[DFT-r2SCAN] HgGa4As4S (R3m): V/N = 23.3 A^3/atom
[DFT-r2SCAN] intermetallic Y2Rh(211) slab (I4/mcm): non-dissociative CH4 adsorption energy with the r2SCAN functional = -0.17 eV